Calculations on a Ga atom (neighbours O at 1.85, 1.86 and 1.89 Å; H at 2.10 Å; nearest metal Ga at 2.70 Å; 1.72 Å from the defect) with the most spin in its sphere at an O vacancy holding one H (charge 0; as H on metal; the missing O was bonded to 3 Ga; nearest metals Ga at 1.6 Å, Ga at 1.7 Å, Ga at 2.3 Å, Ga at 3.3 Å and Ga at 3.4 Å) in amorphous Ga-Zn mixed oxide with a molar Ga-to-Zn ratio of 5:1 with HSE06 on r2SCAN geometries (remark: not checked against measurements; a learned potential made the glass; this method's Ga and In couplings were 30 to 70% too small in two measured radicals; the isotropic part lacks core polarization; this form is never the stable one in HSE06) yield an isotropic ⁶⁹Ga hyperfine coupling of 2583 MHz, a principal ⁶⁹Ga hyperfine value (smallest in size) of 2518 MHz, a principal ⁶⁹Ga hyperfine value (middle in size) of 2519 MHz and a principal ⁶⁹Ga hyperfine value (largest in size) of 2713 MHz. Calculations on a Ga atom (neighbours O at 1.93, 1.94, 1.95 and 2.09 Å; nearest metal Ga at 2.97 Å; 1.82 Å from the defect) with the most spin in its sphere at an O vacancy holding one H (charge 0; as H on metal; the missing O was bonded to 3 Ga; nearest metals Ga at 1.6 Å, Ga at 1.8 Å, Ga at 2.3 Å, Ga at 3.3 Å and Ga at 3.7 Å) in am-Ga2O3 with HSE06 on r2SCAN geometries (remark: not checked against measurements; a learned potential made the glass; this method's Ga and In couplings were 30 to 70% too small in two measured radicals; the isotropic part lacks core polarization; this form is never the stable one in HSE06) yield an isotropic ⁶⁹Ga hyperfine coupling of 2983 MHz, a principal ⁶⁹Ga hyperfine value (smallest in size) of 2920 MHz, a principal ⁶⁹Ga hyperfine value (middle in size) of 2922 MHz and a principal ⁶⁹Ga hyperfine value (largest in size) of 3106 MHz. With HSE06 on r2SCAN geometries, we obtain for a Ga atom (neighbours O at 1.80, 1.83 and 1.89 Å; H at 1.58 Å; nearest metal Zn at 2.82 Å; 1.58 Å from the defect) at an O vacancy holding one H (charge 0; as H on metal; the missing O was bonded to 2 Ga and 1 Zn; nearest metals Ga at 1.8 Å, Ga at 1.8 Å, Zn at 1.9 Å, Zn at 3.3 Å and Zn at 3.4 Å) in amorphous Ga-Zn mixed oxide with a molar Ga-to-Zn ratio of 1:5 (remark: not checked against measurements; a learned potential made the glass; it may ionize in a larger cell; this method's Ga and In couplings were 30 to 70% too small in two measured radicals; the isotropic part lacks core polarization; this form is never the stable one in HSE06) an isotropic ⁶⁹Ga hyperfine coupling of 18.4 MHz, a principal ⁶⁹Ga hyperfine value (smallest in size) of 9.1 MHz, a principal ⁶⁹Ga hyperfine value (middle in size) of 13.0 MHz and a principal ⁶⁹Ga hyperfine value (largest in size) of 33.1 MHz. Calculations on a Ga atom (neighbours O at 1.81, 1.89 and 1.90 Å; H at 1.61 Å; nearest metal In at 3.02 Å; 1.61 Å from the defect) at an O vacancy holding one H (charge 0; as H on metal; the missing O was bonded to 2 In and 2 Ga; nearest metals In at 1.8 Å, Ga at 2.1 Å, In at 2.5 Å, Ga at 2.9 Å and In at 3.0 Å) in amorphous In-Ga mixed oxide with a molar In-to-Ga ratio of 2:1 with r2SCAN meta-GGA (remark: not checked against measurements; a learned potential made the glass; it may ionize in a larger cell; this method's Ga and In couplings were 30 to 70% too small in two measured radicals; the isotropic part lacks core polarization; this form is never the stable one in HSE06) yield an isotropic ⁶⁹Ga hyperfine coupling of 326 MHz, a principal ⁶⁹Ga hyperfine value (smallest in size) of 306 MHz, a principal ⁶⁹Ga hyperfine value (middle in size) of 308 MHz and a principal ⁶⁹Ga hyperfine value (largest in size) of 365 MHz. With LAK on r2SCAN geometries, we obtain for a Ga atom (neighbours O at 1.85, 1.87 and 1.90 Å; nearest metal Zn at 2.78 Å; 1.83 Å from the defect) with the most spin in its sphere at an O vacancy holding one H (charge 0; as H on metal; the missing O was bonded to 1 In, 1 Ga and 1 Zn; nearest metals Zn at 1.7 Å, Ga at 1.8 Å, In at 2.3 Å, Zn at 3.4 Å and Zn at 3.5 Å) in amorphous indium gallium zinc oxide with an atomic ratio of In:Ga:Zn = 5:1:6 (remark: not checked against measurements; a learned potential made the glass; it may ionize in a larger cell; the isotropic part lacks core polarization; this form is never the stable one in HSE06) an isotropic ⁶⁹Ga hyperfine coupling of 1820 MHz, a principal ⁶⁹Ga hyperfine value (smallest in size) of 1747 MHz, a principal ⁶⁹Ga hyperfine value (middle in size) of 1749 MHz and a principal ⁶⁹Ga hyperfine value (largest in size) of 1965 MHz. Calculations on a Ga atom (neighbours O at 1.81, 1.84, 1.85 and 1.87 Å; nearest metal Ga at 3.01 Å; 4.33 Å from the defect) at an O vacancy with one H 2.8 Å away (charge 0; as H on metal; the missing O was bonded to 1 In and 2 Ga; the metals nearest to the vacant site are Ga at 2.1 Å, In at 2.2 Å, Ga at 2.6 Å, In at 2.8 Å and Ga at 3.2 Å) in amorphous In-Ga oxide (In:Ga = 1:5) with HSE06 on r2SCAN geometries (remark: not checked against measurements; a learned potential made the glass; this method's Ga and In couplings were 30 to 70% too small in two measured radicals; the isotropic part lacks core polarization; this form is never the stable one in HSE06) yield an isotropic ⁶⁹Ga hyperfine coupling of 49.8 MHz, a principal ⁶⁹Ga hyperfine value (smallest in size) of 47.8 MHz, a principal ⁶⁹Ga hyperfine value (middle in size) of 48.1 MHz and a principal ⁶⁹Ga hyperfine value (largest in size) of 53.4 MHz. Calculations on a Ga atom (neighbours O at 1.81, 1.84, 1.90 and 1.91 Å; nearest metal Ga at 2.80 Å; 4.74 Å from the defect) at an O vacancy with one H 4.1 Å away (charge 0; as H on metal; the missing O was bonded to 1 In and 2 Ga; the metals nearest to the vacant site are In at 1.7 Å, Ga at 2.3 Å, Zn at 2.3 Å, Zn at 3.8 Å and Ga at 3.8 Å) in amorphous InGaZnO4 of low density (4.75 g/cm³) with LAK on r2SCAN geometries (remark: not checked against measurements; a learned potential made the glass; the isotropic part lacks core polarization; this form is never the stable one in HSE06) yield an isotropic ⁶⁹Ga hyperfine coupling of 90.0 MHz, a principal ⁶⁹Ga hyperfine value (smallest in size) of 85.0 MHz, a principal ⁶⁹Ga hyperfine value (middle in size) of 86.0 MHz and a principal ⁶⁹Ga hyperfine value (largest in size) of 98.0 MHz. With LAK on r2SCAN geometries, we obtain for a Ga atom (neighbours O at 1.81, 1.82, 1.89 and 1.90 Å; nearest metal In at 2.85 Å; 6.15 Å from the defect) at an O vacancy holding one H (charge 0; as H on metal; the missing O was bonded to 3 Ga; nearest metals Ga at 1.8 Å, Ga at 2.1 Å, Ga at 2.3 Å, Zn at 2.8 Å and Ga at 3.1 Å) in amorphous indium gallium zinc oxide with an atomic ratio of In:Ga:Zn = 1:4:1 (remark: not checked against measurements; a learned potential made the glass; the isotropic part lacks core polarization; this form is never the stable one in HSE06) an isotropic ⁶⁹Ga hyperfine coupling of 155 MHz, a principal ⁶⁹Ga hyperfine value (smallest in size) of 150 MHz, a principal ⁶⁹Ga hyperfine value (middle in size) of 151 MHz and a principal ⁶⁹Ga hyperfine value (largest in size) of 163 MHz. Calculations on a Ga atom (neighbours O at 1.83, 1.90 and 1.91 Å; nearest metal Ga at 3.12 Å; 1.72 Å from the defect) with the most spin in its sphere at an O vacancy holding one H (charge 0; as H on metal; the missing O was bonded to 3 Ga; nearest metals Ga at 1.7 Å, Ga at 1.9 Å, Ga at 2.3 Å, Zn at 3.4 Å and Zn at 3.7 Å) in amorphous Ga-Zn mixed oxide with a molar Ga-to-Zn ratio of 1:2 with r2SCAN meta-GGA (remark: not checked against measurements; a learned potential made the glass; it may ionize in a larger cell; this method's Ga and In couplings were 30 to 70% too small in two measured radicals; the isotropic part lacks core polarization; this form is never the stable one in HSE06) yield an isotropic ⁶⁹Ga hyperfine coupling of 3052 MHz, a principal ⁶⁹Ga hyperfine value (smallest in size) of 2990 MHz, a principal ⁶⁹Ga hyperfine value (middle in size) of 2992 MHz and a principal ⁶⁹Ga hyperfine value (largest in size) of 3173 MHz. With r2SCAN meta-GGA, we obtain for a Ga atom (neighbours O at 1.78, 1.83 and 1.87 Å; nearest metal Ga at 3.00 Å; 1.4 Å from the defect) with the most spin in its sphere at an O vacancy with one H 3.9 Å away (charge 0; as H on metal; the missing O was bonded to 1 In and 2 Ga; the metals nearest to the vacant site are Ga at 1.4 Å, In at 2.2 Å, In at 2.5 Å, In at 2.6 Å and In at 3.6 Å) in amorphous In-Ga oxide (In:Ga = 3:1) (remark: not checked against measurements; a learned potential made the glass; this method's Ga and In couplings were 30 to 70% too small in two measured radicals; the isotropic part lacks core polarization; this form is never the stable one in HSE06) an isotropic ⁶⁹Ga hyperfine coupling of 1104 MHz, a principal ⁶⁹Ga hyperfine value (smallest in size) of 1039 MHz, a principal ⁶⁹Ga hyperfine value (middle in size) of 1044 MHz and a principal ⁶⁹Ga hyperfine value (largest in size) of 1230 MHz. With HSE06 on r2SCAN geometries, we obtain for a Ga atom (neighbours O at 1.79, 1.85 and 1.87 Å; H at 1.64 Å; nearest metal Zn at 3.01 Å; 1.64 Å from the defect) at an O vacancy holding one H (charge 0; as H on metal; the missing O was bonded to 2 Ga and 1 Zn; nearest metals Ga at 1.7 Å, Ga at 1.9 Å, Zn at 2.3 Å, Zn at 3.0 Å and Zn at 3.3 Å) in amorphous Ga-Zn mixed oxide with a molar Ga-to-Zn ratio of 1:1 (remark: not checked against measurements; a learned potential made the glass; it may ionize in a larger cell; this method's Ga and In couplings were 30 to 70% too small in two measured radicals; the isotropic part lacks core polarization; this form is never the stable one in HSE06) an isotropic ⁶⁹Ga hyperfine coupling of 672 MHz, a principal ⁶⁹Ga hyperfine value (smallest in size) of 640 MHz, a principal ⁶⁹Ga hyperfine value (middle in size) of 641 MHz and a principal ⁶⁹Ga hyperfine value (largest in size) of 735 MHz.